Simulation summary

## SnGe₄Si (space group C2, no. 5)
PET-OMAD-S (machine-learned potential) results
cell volume per atom: 21.4 Å³ per atom